Formula; Symmetry; Functional; AMSET hole drift mobility at room temperature [cm2/V·s]; Maximum p-type power factor at room temperature from AMSET [μW/(cm K²)]; Thermoelectric power from AMSET for 10¹⁹ holes/cm³ at room temperature [μV/K]; Peak p-type ZT at room temperature with an assumed lattice thermal conductivity; Hole drift mobility along the second-best axis at room temperature from AMSET [cm2/V·s]; Hole POP scattering rate at room temperature (undoped crystal) [per ps]
Ba3Sc2O6; I4/mmm; AMSET (r2SCAN's bands fitted to HSE06's, with spin-orbit coupling); 7.62; 4.8; 323; 0.12; 11; 131.3